Simulation summary

We ran r²SCAN ΔSCF on r²SCAN+rVV10 geometries on a surface Rh atom (bonded to 9 Rh, and to C of the adsorbate; 0.2 Å above the adsorbate-free surface's top heavy atom; one of 2 alike) beside intact adsorbed aniline on bare Rh(111) (coverage 1.01 per nm²) (remark: its lab check passed, but had no case like this) and found that its Rh 3d5/2 binding energy (referenced to the Fermi level, calibrated to one measured line) is 306.85 eV, its ΔBE(Rh 3d5/2) vs. the substrate peak is -0.37 eV, its initial-state contribution to the Rh 3d5/2 core-level shift relative to the substrate peak is -0.54 eV and its final-state contribution to the Rh 3d5/2 core-level shift relative to the substrate peak is 0.17 eV.